Computed values

monoclinic indium sesquioxide (In$_2$O$_3$) [C2/m], (110)-oriented surface, film thickness 12.7 Å | GGA-PBEsol | specific surface energy: 1.3 J m⁻²